HfZrTi2Al3 (space group Amm2) by MS2 (remark: doubtful: it includes the strain energy of another functional's geometry) => energy of mixing from Hf2Ti2Al3 and Zr2Ti2Al3 in the P6/mmm structure 0.805 meV/atom